Computed values

- amorphous SiO₂ surface with an OH density of 4.1 nm⁻², reaction O-H* + O-Cu(hfac)* → (O)2Cu* + Hhfac (later ligand exchange; following O-H* + Cu(hfac)2 → O-Cu(hfac)* + Hhfac; the grafted Cu is bonded to one O and one OH of the surface), in-plane supercell area 1.45 nm²: r2SCAN+rVV10 (remark: this method missed its lab check on barriers; a higher saddle may lie on the way; a lower path may exist; may be largely strain; one patch of a glass that a learned potential made) activation energy 1.43 eV, activation energy of the reverse reaction starting from the adsorbed products 0.46 eV, overall barrier height, largest energy difference between any state and a later, higher one, counting desorption 1.95 eV